At the DFT-r2SCAN level, S-decorated O vacancy near the interface of amorphous Al2O3 on amorphous In3GaZn2O8 (0.4 Å into the a-In3GaZn2O8 from interface 1) (remark: one site in one model; one charge is only metastable; the glass itself may hold the carrier; includes a wider rearrangement of the stack; the same calculation in HSE06 missed its lab check) shows an ε(+2/+1) − E_VBM, a-In3GaZn2O8 of 1.47 eV.

At the DFT-r2SCAN level, N-decorated O vacancy near the interface of amorphous HfO2 on amorphous In3GaZn2O8 (2.9 Å into the a-In3GaZn2O8 from interface 1) (remark: one site in one model; the glass itself may hold the carrier; includes a wider rearrangement of the stack; the same calculation in HSE06 missed its lab check) shows an ε(+3/+2) − E_VBM, a-In3GaZn2O8 of 0.54 eV.